Simulation summary

PbHg₃TeSe₃ in Cm; HSE; computed direct band gap 1.257 eV
LiSr₂AgP₂ in Amm2; GGA-PBEsol; effective mass of electrons 0.37 m0
CaPbSn₂Te₄ in Cmmm; PET-OMAD-S (machine-learned potential); ΔE relative to the P2/m configuration -7.186 meV/atom
Cs₂PbCrCl₆ in Fm-3m, ferromagnetic order; GGA-PBEsol; C12 17.49 GPa; C44 9.76 GPa; ν_H 0.315; isotropic aggregate V_P 3.470 km s⁻¹; isotropic aggregate V_S 1.804 km s⁻¹; elastic-constant Debye temperature T_D 195.4 K
TaNbVN₃ in P3m1, +1.5% (0001) biaxial strain, out-of-plane dimension fixed; HSE; computed band gap 0.0 eV
PbHg₄S₃Se₂ in I4mm; PET-OMAD-S (machine-learned potential); lowest zone-centre optic mode frequency (negative when imaginary) 19.23 cm^-1
Sc₂AuIn in P4/mmm; mBEEF; heat of formation -0.8 eV per atom
Y₅ScZn₆ in Immm; GGA-PBEsol; average volume per atom 21 Å³ per atom
Fe₂Co₃Ga in P-3m1, +2% (0001) biaxial strain; GGA-PBEsol; net spin moment 1.6 Bohr magnetons per atom
Sc₃S₄ in Cmmm; LDA; average volume per atom 19 Å³ per atom
ZrICl in P1, P1 order; rVV10; hole effective mass m_h* harmonically averaged over directions 0.934 m0; arithmetic mean of the Voigt and Reuss shear moduli 14.97 GPa; Hill-averaged Young's modulus 37.91 GPa; highest Γ-point phonon frequency of the simulation cell 290.1 cm^-1; ΔE relative to the C2/m configuration 35.31 meV/atom; ν_H 0.266
CsKSe in P4/nmm; SevenNet-0 (machine-learned potential); C44 5.13 GPa; ν_H 0.320; isotropic aggregate V_P 2.506 km s⁻¹; isotropic aggregate V_S 1.291 km s⁻¹; elastic-constant Debye temperature T_D 124.7 K
body-centered cubic W, -1.5% uniaxial strain parallel to [111]; LDA (remark: doubtful: the pseudopotential, basis or grid may have caused an error); DOS near E_F (about ±0.2 eV) 0.587 states/eV per atom
MgHf4N5 in Immm; HSE; computed band gap 0.0 eV
Ba₂Nb₃O₈ in C2/m, lattice parameters set to Ba₂Ir₃O₈ values; PBEsol+DMFT; computed band gap 0.0 eV
CdHgTe₂ in P4/mmm; r²SCAN; elastic-constant Debye temperature T_D 177.7 K